{"compound": "Br₃Cd₃Sb", "space_group": "#6", "method": "B3LYP", "computed Eg (direct) [eV]": 1.816}
{"compound": "SSe₃TaW", "space_group": "#164", "system": "under 8 GPa pressure", "method": "rVV10", "density of states within about 0.4 eV of the Fermi energy [states/eV per atom]": 0.361}
{"compound": "C₆H₆Br₂As₂O", "space_group": "#2", "method": "rVV10", "computed Eg (direct) [eV]": 0.330}
{"compound": "CuKO₂Zn", "space_group": "#12", "method": "MACE-MPA-0 (machine-learned potential)", "min. optical phonon freq. at Γ (imag. as negative) [1/cm]": 57.22}